Computed values

With rev-vdW-DF2, we obtain for gaseous ZrC10H27N3Si in the saturated vapor over solid Zr2(C6H15NSi)2(NMe2)4 (C6H15NSi has SMILES CC(C)(C)[Si](C)(C)[N-2]) (P21/c phase, molecular solid, 2 formula units in each primitive cell) (remark: this method missed its lab check on differences between like compounds; melting and decomposition are ignored; this method overstates metal-organics' vapor pressures, on average over tenfold; this functional's sublimation energies depend on the pseudopotentials) a mole fraction (at the temperature where the vapor pressure is 1 Torr) of 1.1e-21. Calculations on gaseous Dy2C20Cl2H20 in the saturated vapor over solid Dy(C5H5)2Cl (chain structure, space group P212121, 4 formula units per primitive cell) with r²SCAN+rVV10//rev-vdW-DF2 (remark: the same calculation in rev-vdW-DF2 missed its lab check on differences between like compounds; melting and decomposition are ignored; a very soft mode may overstate the entropy and pressure) yield a mole fraction (at the temperature where the vapor pressure is 1 Torr) of 1.